Q: What does r²SCAN give for the (100) surface plane of perovskite LaLuO3?
A: The semilocal electron affinity is 0.88 eV and the semilocal ionisation energy is 5.62 eV.

Q: What does r2SCAN+rVV10 give for the (10-1) surface plane of Ge2SiSe6 (space group C2/c, #15) (remark: about 0.4 eV less on a face of like energy)?
A: The semilocal electron affinity is 4.61 eV and the semilocal ionisation energy is 6.31 eV.

Task: estimate the r²SCAN result for the (010) surface plane of orthorhombic LiInSe2.
Answer: semilocal electron affinity 4.15 eV and semilocal ionisation energy 6.34 eV

Q: What does r2SCAN+rVV10 give for the (100) surface of monoclinic LaTaO4 (space group P21/c)?
A: The semilocal electron affinity is 2.34 eV and the semilocal ionisation energy is 6.30 eV.

Q: What does r2SCAN+rVV10 give for the (010) surface plane of InGaTe3 (space group Cc, #9)?
A: The semilocal electron affinity is 3.92 eV and the semilocal ionisation energy is 4.82 eV.

Task: estimate the r2SCAN+U+rVV10 result for the (11-20) surface plane of LiNbO3-type MnSnO3 (remark: a learned potential puts a cut that couldn't be used 0.30 J/m² lower).
Answer: semilocal electron affinity 4.88 eV and semilocal ionisation energy 6.07 eV

Task: estimate the r2SCAN+rVV10 result for the (110) surface plane of β-Lu2Si2O7.
Answer: semilocal electron affinity 2.21 eV and semilocal ionisation energy 7.40 eV

Task: estimate the r2SCAN+rVV10 result for the (110) surface of Be2TeSe (space group I-42d).
Answer: semilocal electron affinity 3.24 eV and semilocal ionisation energy 5.69 eV

Q: What does r2SCAN+rVV10 give for the (010) surface plane of Na2MgSiO4 (space group Pc, #7) (remark: about 0.4 eV less on a face of like energy)?
A: The semilocal electron affinity is 1.28 eV and the semilocal ionisation energy is 5.83 eV.

Q: What does r2SCAN+rVV10 give for the (110) surface plane of chalcopyrite ZnSiAs2?
A: The semilocal electron affinity is 3.88 eV and the semilocal ionisation energy is 5.19 eV.

Task: estimate the r2SCAN+rVV10 result for the (001) surface of NaTl(SO4)2 (space group C2/m) (remark: about 2.0 eV more on a face of like energy).
Answer: semilocal electron affinity 3.65 eV and semilocal ionisation energy 6.28 eV

Q: What does r2SCAN+rVV10 give for the (001) surface plane of MgSnAsP (space group I2_12_12_1, #24)?
A: The semilocal electron affinity is 3.91 eV and the semilocal ionisation energy is 5.48 eV.

Q: What does r2SCAN+rVV10 give for the (010) surface of TlAsO2 (space group Cc) (remark: a learned potential puts a cut that couldn't be used 0.06 J/m² lower)?
A: The semilocal electron affinity is 2.99 eV and the semilocal ionisation energy is 5.54 eV.

Q: What does r2SCAN+rVV10 give for the (130) surface of LiBaYO3 (space group Cmcm)?
A: The semilocal electron affinity is 0.54 eV and the semilocal ionisation energy is 4.11 eV.

Q: What does r2SCAN+rVV10 give for the (20-1) surface plane of La2SnI8 (space group C2/m, #12)?
A: The semilocal electron affinity is 3.84 eV and the semilocal ionisation energy is 5.83 eV.

Q: What does r2SCAN+U+rVV10 give for the (0001) surface plane of InCrTeO6 (space group P-31c, #163) (remark: about 0.8 eV less on a face of like energy)?
A: The semilocal electron affinity is 5.86 eV and the semilocal ionisation energy is 7.65 eV.

Task: estimate the r2SCAN+rVV10 result for the (010) surface plane of double perovskite La2MgTiO6.
Answer: semilocal electron affinity 2.85 eV and semilocal ionisation energy 6.54 eV

Q: What does r2SCAN+rVV10 give for the (010) surface plane of Mg4Te3S (space group Pmm2, #25) (remark: from the mean of two faces 0.5 eV apart)?
A: The semilocal electron affinity is 3.55 eV and the semilocal ionisation energy is 5.89 eV.

Q: What does r2SCAN+rVV10 give for the (001) surface plane of YSbSe3 (space group P2_1/m, #11)?
A: The semilocal electron affinity is 4.57 eV and the semilocal ionisation energy is 5.53 eV.

Task: estimate the r2SCAN+rVV10 result for the (310) surface plane of Bi2GeO5 (space group Cmc2_1, #36).
Answer: semilocal electron affinity 3.87 eV and semilocal ionisation energy 6.80 eV

Q: What does r²SCAN give for the (100) surface plane of gamma-Mg2GeO4?
A: The semilocal electron affinity is 5.04 eV and the semilocal ionisation energy is 9.17 eV.

Task: estimate the r2SCAN+rVV10 result for the (110) surface of BeTe (space group F-43m).
Answer: semilocal electron affinity 3.13 eV and semilocal ionisation energy 5.44 eV

Task: estimate the r2SCAN+rVV10 result for the (112) surface plane of MgSiO3 post-perovskite (space group Cmcm, #63).
Answer: semilocal electron affinity 1.61 eV and semilocal ionisation energy 7.70 eV

Q: What does r2SCAN+rVV10 give for the (0001) surface of BaAl2O4 (space group P6322) (remark: from the mean of two faces 1.0 eV apart; about 0.4 eV more on a face of like energy)?
A: The semilocal electron affinity is 1.46 eV and the semilocal ionisation energy is 5.89 eV.

Task: estimate the r2SCAN+rVV10 result for the (11-20) surface plane of K2HfO3 (space group P6_3/mcm, #193).
Answer: semilocal electron affinity -0.96 eV and semilocal ionisation energy 3.94 eV

Q: What does r²SCAN give for the (110) surface of BaLaH5 (space group I41md) (remark: a learned potential puts a cut that couldn't be used 0.11 J/m² lower; the crystal distorts in a learned potential)?
A: The semilocal electron affinity is 2.11 eV and the semilocal ionisation energy is 4.18 eV.

Task: estimate the r2SCAN+rVV10 result for the (100) surface plane of SrSnGeO5 (space group C2/c, #15).
Answer: semilocal electron affinity 3.78 eV and semilocal ionisation energy 7.11 eV

Task: estimate the r2SCAN+rVV10 result for the (110) surface plane of Ga2SiSe (space group I-42d, #122) (remark: about 0.5 eV less on a face of like energy).
Answer: semilocal electron affinity 3.80 eV and semilocal ionisation energy 5.21 eV

Q: What does r2SCAN+rVV10 give for the (11-1) surface of Be2Si2As3P (space group C2)?
A: The semilocal electron affinity is 4.24 eV and the semilocal ionisation energy is 5.44 eV.

Task: estimate the r2SCAN+rVV10 result for the (110) surface plane of chalcopyrite BeSnAs2.
Answer: semilocal electron affinity 4.25 eV and semilocal ionisation energy 5.12 eV

Task: estimate the r2SCAN+rVV10 result for the (0001) surface plane of Cs2AgIn3F12 (space group R-3m, #166) (remark: the crystal distorts in a learned potential).
Answer: semilocal electron affinity 2.97 eV and semilocal ionisation energy 5.46 eV

Task: estimate the r2SCAN+rVV10 result for the (110) surface plane of NaGe2N3 (space group Cmc2_1, #36).
Answer: semilocal electron affinity 1.78 eV and semilocal ionisation energy 5.08 eV